First-principles data

| Formula | Method | Remark | Result |
|---|---|---|---|
| β-Ga2O3/β-Al0.5In0.5GaO3 on β-Al0.5In0.5GaO3(001) | a dielectric-dependent hybrid+SOC | - | electron barrier from the first layer into the second 0.088 eV; calculated first layer's gap 4.697 eV; calculated second layer's gap 4.664 eV |
| Hg0.3125Zn0.1875Mg0.5S0.4375Se0.3125Te0.25/InP on InP(110) | HSE06+SOC | this method failed a lab check: barrier for electrons | electron barrier from the first layer into the second -0.011 eV |
| junction between LaLuO3 and LaScO3, strained to BaSnO3 (001) | a dielectric-dependent hybrid+SOC | this method failed a lab check: barrier for electrons | electron barrier from the first layer into the second -0.837 eV |
| junction between β-Ga2O3 and β-Ga1.75In0.25O3, strained to β-Ga1.75In0.25O3 (010) | a dielectric-dependent hybrid+SOC | - | electron barrier from the first layer into the second -0.180 eV; calculated first layer's gap 4.856 eV; calculated second layer's gap 4.747 eV |
| In0.5625Al0.4375As0.75Sb0.25/In0.375Ga0.625As0.5Sb0.5 on InAs(110) | HSE06+SOC | - | electron barrier from the first layer into the second -0.203 eV; hole barrier from the first layer into the second -0.344 eV; calculated first layer's gap 0.801 eV; calculated second layer's gap 0.254 eV |
| PbSnO3/KTaO3 on PrScO3(001) | a dielectric-dependent hybrid+SOC | this method failed a lab check: barrier for electrons | electron barrier from the first layer into the second 0.119 eV |
| junction between ZnSe0.25S0.75 and GaP0.75As0.25, strained to AlP (110) | HSE06+SOC | this method failed a lab check: barrier for electrons | electron barrier from the first layer into the second 0.115 eV |
| junction between LaScO3 and BaTi0.25Zr0.75O3, strained to BaTi0.25Zr0.75O3 (001) | a dielectric-dependent hybrid+SOC | this method failed a lab check: barrier for electrons | electron barrier from the first layer into the second -1.830 eV |
| GaSb/In0.1875Al0.8125As0.125Sb0.875 on AlAs0.1875Sb0.8125(110) | HSE06+SOC | - | electron barrier from the first layer into the second 0.276 eV; hole barrier from the first layer into the second 0.361 eV; calculated first layer's gap 0.638 eV; calculated second layer's gap 1.275 eV |
| junction between Ga0.25In0.75As and AlSb, strained to GaSb (110) | HSE06+SOC | - | electron barrier from the first layer into the second 1.481 eV; hole barrier from the first layer into the second -0.166 eV; calculated first layer's gap 0.118 eV; calculated second layer's gap 1.433 eV |
| junction between AlSb0.375P0.625 and Al0.375In0.625P, strained to In0.125Al0.875As (001) | HSE06+SOC | - | electron barrier from the first layer into the second 0.285 eV; hole barrier from the first layer into the second 0.563 eV; calculated first layer's gap 1.397 eV; calculated second layer's gap 2.245 eV |
| junction between In0.625Ga0.375As0.9375Sb0.0625 and AlSb0.625P0.375, strained to InP (110) | HSE06+SOC | - | electron barrier from the first layer into the second 0.750 eV; hole barrier from the first layer into the second 0.162 eV; calculated first layer's gap 0.463 eV; calculated second layer's gap 1.375 eV |
| KNb0.75Sb0.25O3/Ba0.5Pb0.5SnO3 on KNb0.75Sb0.25O3(001) | a dielectric-dependent hybrid+SOC | this method failed a lab check: barrier for electrons | electron barrier from the first layer into the second 0.208 eV |
| junction between Ga0.25Al0.75As and Ga0.4375In0.5625P, strained to GaAs (110) | HSE06+SOC | - | electron barrier from the first layer into the second -0.126 eV; hole barrier from the first layer into the second 0.022 eV; calculated first layer's gap 1.954 eV; calculated second layer's gap 1.851 eV |
| β-Al1.25Ga0.75O3/β-Al1.5In0.25Ga0.25O3 on β-Al1.25Ga0.75O3(010) | a dielectric-dependent hybrid+SOC | - | electron barrier from the first layer into the second -0.416 eV; calculated first layer's gap 6.737 eV; calculated second layer's gap 6.444 eV |
| In0.1875Al0.8125As0.625P0.375/In0.25Al0.75As on Al0.375Ga0.625As(001) | HSE06+SOC | - | electron barrier from the first layer into the second 0.045 eV; hole barrier from the first layer into the second -0.266 eV; calculated first layer's gap 2.020 eV; calculated second layer's gap 1.799 eV |
| In0.3125Ga0.6875Sb/In0.625Ga0.375As0.75Sb0.25 on GaSb(001) | HSE06+SOC | - | electron barrier from the first layer into the second -0.676 eV; hole barrier from the first layer into the second 0.423 eV; calculated first layer's gap 0.351 eV; calculated second layer's gap 0.098 eV |
| junction between β-Ga1.75Al0.25O3 and β-AlGaO3, strained to β-Ga2O3 (010) | a dielectric-dependent hybrid+SOC | - | electron barrier from the first layer into the second 0.825 eV; calculated first layer's gap 5.240 eV; calculated second layer's gap 6.116 eV |
| junction between In0.75Ga0.25As0.25P0.75 and InP, strained to InP (001) | HSE06+SOC | - | electron barrier from the first layer into the second 0.072 eV; hole barrier from the first layer into the second 0.174 eV; calculated first layer's gap 1.138 eV; calculated second layer's gap 1.384 eV |
| junction between PbHfO3 and LaLu0.25Sc0.75O3, strained to KTaO3 (001) | a dielectric-dependent hybrid+SOC | this method failed a lab check: barrier for electrons | electron barrier from the first layer into the second 2.679 eV |
| β-Al1.25Ga0.75O3/β-Al0.75In0.25GaO3 on β-Al0.75In0.25GaO3(010) | a dielectric-dependent hybrid+SOC | - | electron barrier from the first layer into the second -0.753 eV; calculated first layer's gap 6.400 eV; calculated second layer's gap 5.548 eV |
| junction between Al0.6875Ga0.3125P0.375Sb0.625 and Cd0.375Zn0.625Se, strained to InP (110) | HSE06+SOC | this method failed a lab check: barrier for electrons | electron barrier from the first layer into the second -0.699 eV |
| junction between AlSb0.6875P0.3125 and InP, strained to InP (001) | HSE06+SOC | - | electron barrier from the first layer into the second -0.562 eV; hole barrier from the first layer into the second 0.597 eV; calculated first layer's gap 1.349 eV; calculated second layer's gap 1.384 eV |
| junction between Ge0.875Si0.125 and Ge0.75Si0.25, strained to Ge0.75Si0.25 (110) | HSE06+SOC | - | electron barrier from the first layer into the second -0.014 eV; hole barrier from the first layer into the second 0.130 eV; calculated first layer's gap 0.826 eV; calculated second layer's gap 0.943 eV |
| junction between Si0.78125Ge0.125Sn0.09375 and Ge, strained to Si (001) | HSE06+SOC | - | electron barrier from the first layer into the second 0.366 eV; hole barrier from the first layer into the second -0.529 eV; calculated first layer's gap 0.618 eV; calculated second layer's gap 0.455 eV |
| junction between In0.8125Al0.1875As0.5625P0.4375 and InP, strained to InP (001) | HSE06+SOC | - | electron barrier from the first layer into the second 0.005 eV; hole barrier from the first layer into the second 0.193 eV; calculated first layer's gap 1.186 eV; calculated second layer's gap 1.384 eV |
| junction between Ge0.0625Si0.9375 and Si0.5Ge0.4375Sn0.0625, strained to Si (001) | HSE06+SOC | - | electron barrier from the first layer into the second 0.115 eV; hole barrier from the first layer into the second -0.593 eV; calculated first layer's gap 1.073 eV; calculated second layer's gap 0.596 eV |
| junction between ZnTe0.125Se0.875 and Ge, strained to Ge (110) | HSE06+SOC | this method failed a lab check: barrier for electrons | electron barrier from the first layer into the second -0.088 eV |
| junction between Ga0.4375Al0.5625P and AlP, strained to AlP (110) | HSE06+SOC | - | electron barrier from the first layer into the second -0.260 eV; hole barrier from the first layer into the second 0.277 eV; calculated first layer's gap 2.233 eV; calculated second layer's gap 2.250 eV |
| junction between InP and Al0.3125In0.6875P, strained to InP (001) | HSE06+SOC | - | electron barrier from the first layer into the second 0.416 eV; hole barrier from the first layer into the second 0.034 eV; calculated first layer's gap 1.384 eV; calculated second layer's gap 1.835 eV |
| junction between AlP and Al0.8125In0.1875As, strained to GaAs (110) | HSE06+SOC | - | electron barrier from the first layer into the second 0.298 eV; hole barrier from the first layer into the second -0.568 eV; calculated first layer's gap 2.049 eV; calculated second layer's gap 1.779 eV |
| junction between AlSb0.5625As0.4375 and Al0.3125In0.6875As, strained to In0.8125Al0.1875As (001) | HSE06+SOC | - | electron barrier from the first layer into the second -0.687 eV; hole barrier from the first layer into the second 0.140 eV; calculated first layer's gap 1.440 eV; calculated second layer's gap 0.894 eV |